PBEsol gives ordered Ta$_{0.25}$Nb$_{0.75}$C in Pmmm (on the lattice of TaNb3N4) an average nearest-neighbour interatomic distance of 2.183 Å and an avg. NN distance at the C site (6 neighbors) of 2.190 Å.
PET-OMat-S (machine-learned potential) gives Cd3GaN in Pm-3m a G$_{Hill}$ of 9.48 GPa, a Hill-averaged Young's modulus of 27.11 GPa, an elastic stiffness constant C$_{11}$ of 76.21 GPa, an elastic stiffness constant C$_{12}$ of 57.99 GPa, an elastic stiffness constant C$_{44}$ of 9.74 GPa and a polycrystalline Poisson's ratio ν (Hill average) of 0.429.
PBE gives ZnCd$_{2}$Te$_{3}$ in P3m1 (P3m1 order with 33% unlike pairs) a theoretical electronic band gap of 0.58 eV.
As measured, WO3 (P21/c) has a band gap of 2.8 eV (n-type). HSE06@PBE gives WO$_{3}$ in P4/nmm (+1.5% biaxial strain in the (001) plane) a theoretical electronic band gap of 2.15 eV.